Simulation summary

r2SCAN run on ScB3 [#191] finished: shear modulus = 126 GPa, modulus of elasticity = 299 GPa
r2SCAN run on Nb2Ta4Ca3O12 [#35] finished: shear modulus = 92 GPa, modulus of elasticity = 234 GPa